Computed values

single Rh adatom on the Au(100) surface by transition-state theory on r²SCAN+rVV10 (remark: this method missed its lab check on barriers; the adatom is metastable, as it's lower once it enters or rearranges the surface; functionals disagree on its spin) => rate constant k_hop(25 °C) per path, easiest direction 6.6e-07 s⁻¹, rate constant k_hop(100 °C) per path, easiest direction 0.0038 s⁻¹, rate constant k_hop(250 °C) per path, easiest direction 75 s⁻¹, rate constant k_hop(400 °C) per path, easiest direction 18000 s⁻¹
single Ni atom adsorbed on Ir(111) at a biaxial strain of −1.5% by transition-state theory on PBEsol with r²SCAN+rVV10's prefactor (remark: not checked against measurements) => rate constant k_hop(25 °C) per path, easiest direction 7.3e+08 s⁻¹, rate constant k_hop(100 °C) per path, easiest direction 3.8e+09 s⁻¹, rate constant k_hop(250 °C) per path, easiest direction 2.5e+10 s⁻¹, rate constant k_hop(400 °C) per path, easiest direction 7.2e+10 s⁻¹
a single In adatom on Si(100)-(2×1), with one OH and one H on each dimer, and every OH on the same side of the row by transition-state theory on r²SCAN+rVV10 (remark: this method missed its lab check on barriers; the search for paths was incomplete; may depend on the cell and k-mesh) => rate constant k_hop(25 °C) per path, easiest direction 160 s⁻¹, rate constant k_hop(100 °C) per path, easiest direction 16000 s⁻¹, rate constant k_hop(250 °C) per path, easiest direction 3e+06 s⁻¹, rate constant k_hop(400 °C) per path, easiest direction 5.6e+07 s⁻¹
single Co adatom on Cu(111) with 0.25 ML Au substituted into the top layer by transition-state theory on r²SCAN+rVV10 (remark: not checked against measurements; the added element's arrangement is assumed) => rate constant k_hop(25 °C) per path, easiest direction 2.1e+07 s⁻¹, rate constant k_hop(100 °C) per path, easiest direction 2.1e+08 s⁻¹, rate constant k_hop(250 °C) per path, easiest direction 2.9e+09 s⁻¹, rate constant k_hop(400 °C) per path, easiest direction 1.2e+10 s⁻¹
a single Mn adatom on W(211) by transition-state theory on PBEsol (remark: the same calculation in r2SCAN+rVV10 missed its lab check on barriers; the search for paths was incomplete; a saddle lies slightly off the traced path) => rate constant k_hop(25 °C) per path, easiest direction 42000 s⁻¹, rate constant k_hop(100 °C) per path, easiest direction 1.7e+06 s⁻¹, rate constant k_hop(250 °C) per path, easiest direction 1.1e+08 s⁻¹, rate constant k_hop(400 °C) per path, easiest direction 1.1e+09 s⁻¹
In/AlN(10-10) (single adatom, bare surface) by transition-state theory on r²SCAN+rVV10 (remark: this method missed its lab check on barriers) => rate constant k_hop(25 °C) per path, easiest direction 1.8e+10 s⁻¹, rate constant k_hop(100 °C) per path, easiest direction 4.5e+10 s⁻¹
lone Ag atom adsorbed on Rh(111) with both in-plane lattice constants expanded by 3% by transition-state theory on RPBE with PBEsol's prefactor (remark: not checked against measurements; the program warned about an electronic state; only a scale, as the barrier is under 3 kT) => rate constant k_hop(25 °C) per path, easiest direction 7.2e+10 s⁻¹, rate constant k_hop(100 °C) per path, easiest direction 1.3e+11 s⁻¹, rate constant k_hop(250 °C) per path, easiest direction 2.5e+11 s⁻¹, rate constant k_hop(400 °C) per path, easiest direction 3.7e+11 s⁻¹
single W adatom on monolayer h-BN under 1.5% of biaxial tension by transition-state theory on PBEsol (remark: the same calculation in r2SCAN+rVV10 missed its lab check on barriers; a closer site of lower spin may have been missed; functionals disagree on its spin; the prefactor is assumed, and may be tenfold off; only a scale, as the barrier is under 3 kT) => rate constant k_hop(25 °C) per path, easiest direction 1.1e+12 s⁻¹, rate constant k_hop(100 °C) per path, easiest direction 1.9e+12 s⁻¹, rate constant k_hop(250 °C) per path, easiest direction 4e+12 s⁻¹, rate constant k_hop(400 °C) per path, easiest direction 6.5e+12 s⁻¹